Simulation summary

Crystal & Case & Theory & Remark & Result \\
\hline
amorphous indium gallium oxide with an atomic In:Ga ratio of 1:1 & In atom (neighbours O at 1.99, 2.05 and 2.19 Å; H at 1.76 Å; nearest metal In at 3.21 Å; 1.76 Å from the defect) at an O vacancy holding one H (charge +1; as H on metal; the missing O was bonded to 3 In and 1 Ga; nearest metals In at 2.5 Å, In at 2.5 Å, In at 2.7 Å, Ga at 2.7 Å and In at 3.0 Å) & LAK on r²SCAN geometries & such values missed their lab check, which had only other elements; a learned potential made the glass; includes a lasting rearrangement of the glass & nuclear quadrupole interaction constant C_Q(¹¹⁵In) 378 MHz; electric-field-gradient (EFG) asymmetry η 0.40 \\
amorphous In2O3 (a-In2O3) & In atom (bonded to 6 O; 3.48 Å from the defect) at an O vacancy (charge +2; the missing O was bonded to 4 In; nearest metals In at 2.5 Å, In at 2.5 Å, In at 2.5 Å, In at 2.7 Å and In at 3.5 Å) & LAK on r²SCAN geometries & such values missed their lab check, which had only other elements; a learned potential made the glass & nuclear quadrupole interaction constant C_Q(¹¹⁵In) -112 MHz \\